Computed values

Within transition-state theory on HSE06-D3(BJ)//r²SCAN+rVV10, the reaction OH* + Si(OH)(OtBu)3 → C12H27O4Si* + H2O (Si(OH)(OtBu)3 = tris(tert-butoxy)(hydroxy)silane) at a full inhibitor layer of (dimethylamino)trimethylsilane (bound by SiMe3(NMe2) + H* → SiC3H9* + C2H7N; 0.7 per nm²) on methylated amorphous SiO2 (a model of SiOCH), with 2.8 Si-CH3 and 1.4 OH per nm² (1.45 nm² cell, gas at 10 Pa) (remark: not checked against measurements; one patch of a glass that a learned potential made; the slab may have a lower form; with estimated vibrations) is found to have an Arrhenius activation energy of the reaction from the adsorbed state at 250 °C of 1.76 eV, a base-10 logarithm of the unimolecular rate constant from the adsorbed state in s⁻¹ at 250 °C of -4.8, a log kb (base 10, backward reaction, s⁻¹) at 250 °C of 9.6 and a log10 of the reaction probability at 250 °C of -16.0.
Within transition-state theory on optB88-vdW//r²SCAN+rVV10, the reaction MoCl5 → MoCl4* + Cl* at a full inhibitor layer of 1,3-diisopropylimidazol-2-ylidene (bound by IiPr → C9H15N2* + ½ H2; 1.7 per nm²), less one molecule per cell, on clean (100) surface of TiN (1.78 nm² surface unit cell, gas-phase pressure of 10 Pa) (remark: not checked against measurements; its electronic state is in doubt; with estimated vibrations) is found to have an Arrhenius activation energy of the reaction from the adsorbed state at 400 °C of 0.82 eV, a base-10 logarithm of the unimolecular rate constant from the adsorbed state in s⁻¹ at 400 °C of 7.0, a log kb (base 10, backward reaction, s⁻¹) at 400 °C of 5.9 and a log10 of the forward turnover frequency in s⁻¹ at 400 °C, neglecting the reverse reaction of 4.1.
The reaction O-H* + HfCl4 → O-HfCl3* + HCl at a full inhibitor layer of 1,3-dimethylimidazol-2-ylidene (bound by IMe + H* → C5H9N2*; 0.8 per nm²) on a-HfO2 with a surface OH coverage of 6.7 per nm² (1.19 nm² surface unit cell, gas-phase pressure of 10 Pa) was studied in transition-state theory on ωB97M-V//r²SCAN+rVV10 (remark: not checked against measurements; from a constrained structure, not a true saddle; one patch of a glass that a learned potential made; the products lie above the transition state; with estimated vibrations), where its Arrhenius activation energy of the reaction from the adsorbed state at 250 °C equals 1.62 eV, its base-10 logarithm of the unimolecular rate constant from the adsorbed state in s⁻¹ at 250 °C equals -2.5 and its log10 of the reaction probability at 250 °C equals 0.0.
The reaction Ru(EtCp)2 → C14H17Ru* + H* (by C-H scission; Ru(EtCp)2 = bis(ethylcyclopentadienyl)ruthenium) at a full inhibitor layer of p-toluidine (bound by toluidine → C7H8N* + ½ H2; 4.0 per nm²) on pristine Cu(111) (1.48 nm² surface unit cell, gas-phase pressure of 10 Pa) was studied in transition-state theory on rev-vdW-DF2//r²SCAN+rVV10 (remark: not checked against measurements; with estimated vibrations), where its Arrhenius activation energy of the reaction from the adsorbed state at 250 °C equals 2.49 eV, its base-10 logarithm of the unimolecular rate constant from the adsorbed state in s⁻¹ at 250 °C equals -10.1, its log kb (base 10, backward reaction, s⁻¹) at 250 °C equals 7.6 and its log10 of the reaction probability at 250 °C equals -24.0.
Within transition-state theory on r²SCAN+rVV10, the reaction MoOCl4 → MoOCl3* + Cl* at a full inhibitor layer of butanethiol (bound by BuSH → C4H9S* + ½ H2; 6.1 per nm²), less one molecule per cell, on bare W(110) (1.48 nm² cell, gas at 10 Pa) (remark: not checked against measurements; from a constrained structure, not a true saddle; other bonds change too; the inhibitors move aside, over an unknown barrier; the reference layer relaxed to a lower form; with estimated vibrations) is found to have an Arrhenius activation energy of the reaction from the adsorbed state at 400 °C of 0.28 eV, a log10 of the frequency factor for reaction of the adsorbed molecule in s⁻¹ at 400 °C of 13.2, a base-10 logarithm of the unimolecular rate constant from the adsorbed state in s⁻¹ at 400 °C of 11.1, a log kb (base 10, backward reaction, s⁻¹) at 400 °C of 8.8 and a log10 of the forward turnover frequency in s⁻¹ at 400 °C, neglecting the reverse reaction of 4.1.